According to r2SCAN meta-GGA, the Zn-Al compound Zn3Al5 in P4/mmm has an absorptive part of the interband relative permittivity at 3 eV of 8.1 and an absorptive part of the interband relative permittivity at 5 eV of 1.7.

At the r2SCAN shifted to the HSE06 gap level, Ag2In2SnS6 (silver indium tin sulfide) in C2/m shows a n_∞ of 2.77, an electronic contribution to the dielectric constant of 7.65, a refractive index at a wavelength of 589 nm of 3.15, a long-wavelength birefringence of 0.082, a refractive-index anisotropy at 589 nm of 0.258 and a direct optical absorption onset E_onset at 1 μm⁻¹ of 1.88 eV.

At the r2SCAN meta-GGA level, PdGa3Sn in P21/m shows an absorptive part of the interband relative permittivity at 3 eV of 13 and an absorptive part of the interband relative permittivity at 5 eV of 5.2.

According to r2SCAN+rVV10, C22H12N2O2S in P-1 has a mean atoms-in-molecules (AIM) basin volume for C of 9.9 Å³, a mean atoms-in-molecules (AIM) basin volume for H of 6.2 Å³, a mean atoms-in-molecules (AIM) basin volume for O of 19.2 Å³, a mean atoms-in-molecules (AIM) basin volume for N of 15.9 Å³ and a mean atoms-in-molecules (AIM) basin volume for S of 4.8 Å³.